Simulation summary

monoclinic HfO₂ (P2₁/c, monoclinic), C-C pair (CO–CO), most stable geometry for each charge state by r2SCAN (remark: not checked against measurements) -> defect relaxation volume in charge state +2 at E_F = E_VBM 2.9 Å3, relaxation volume in charge state +2 with the Fermi level at the conduction band minimum 4.6 Å3, strain derivative of the defect formation energy, dE_f/dε, for biaxial tension in the (001) plane, q = +2, E_F at the VBM -78 meV/%, strain derivative of the defect formation energy under uniaxial tension along [100], charge state +2, Fermi level at the VBM -10 meV/%